First-principles data

Ge2H7N3O2 (P-1) / mBJ / effective mass of electrons: 2.56 m_0
rosiaite (PbSb₂O₆), uniaxial strain ε = +1.5% along [11̄00] / DFT (LDA) / effective mass of electrons: 0.41 m_0
MgAg₂SnSe₄ (magnesium silver tin selenide) (I4̄2m) / SCAN / effective mass of electrons: 0.08 m_0
corundum-type Ta₂Mg₄O₉ (P3̄c1) / DFT-r2SCAN / effective mass of electrons: 1.25 m_0
Sr₄Hf₃O₁₀ (strontium hafnium oxide) (I4/mmm) / DFT-r2SCAN / effective mass of electrons: 0.51 m_0
LiNbO₂ (lithium niobium oxide) (P6₃/mmc), uniaxially strained by +3% along [11̄00], zero transverse strain / mTASK / effective mass of electrons: 1.15 m_0
ordered Sc₀.₆₂₅Ga₀.₃₇₅N (C222) / mBEEF (remark: doubtful) / effective mass of electrons: 0.44 m_0
BiSe₂ (bismuth selenide) (P1̄), at p = 3 GPa / r2SCAN+D3(BJ) (remark: doubtful) / effective mass of electrons: 0.16 m_0
Sn₂H₂Cl₄ (P2₁/c) / PBEsol+D3(BJ) / effective mass of electrons: 1.64 m_0
C₁₂H₃₂N₂O₉ (C2) / optB88-vdW / effective mass of electrons: 5.39 m_0
scheelite-type WPbO₄ (I4₁/a) / DFT-PBEsol / effective mass of electrons: 0.97 m_0
ordered TaPtAl₀.₅In₀.₅ (P4̄m2) / r2SCAN+rVV10 / effective mass of electrons: 0.23 m_0
ordered Mg₀.₂Zn₀.₈S₀.₆Se₀.₄ (R3m) / HSE12 / effective mass of electrons: 0.19 m_0
C₅H₈Te₃ (C2/c) / r2SCAN+D4 / effective mass of electrons: 0.99 m_0
LaTlS2 (Imma) / DFT-r2SCAN / effective mass of electrons: 0.82 m_0
LiLa₂FeO₆ (lithium lanthanum iron oxide) (R3̄), (112̄0) in-plane biaxial strain of -3%, no out-of-plane cell relaxation / DFT-PBEsol (remark: not the ground state; doubtful) / effective mass of electrons: 0.99 m_0
Cs2SnBrCl3I2 (Aem2) / DFT-PBEsol / effective mass of electrons: 0.36 m_0
MnBr2 (P4/nbm) / DFT (LDA) / effective mass of electrons: 0.88 m_0
C₉H₈ClNO₃ (P1̄), at p = 6 GPa / HSE06+D3 / effective mass of electrons: 2.07 m_0
chalcopyrite GaCuTe₂ (I4̄2d), uniaxial strain ε = -0.5% along [110] / DFT-PBEsol / effective mass of electrons: 0.04 m_0
C₂₈H₂₂O₂S₄ (P2₁/c), at p = 2 GPa / rVV10 / effective mass of electrons: 1.92 m_0
HgSe (P3221) / DFT (LDA) / effective mass of electrons: 0.85 m_0; vs observed: HgSe (zinc blende, F-43m): electron mass = 0.03 m_e
CaGa₂S₄ (calcium gallium sulfide) (I4/m) / mBEEF / effective mass of electrons: 0.64 m_0
Ga₂MgSe₂S₂ (C2), lattice parameters set to MgAl₂Se₂S₂ values / MS2 / effective mass of electrons: 0.21 m_0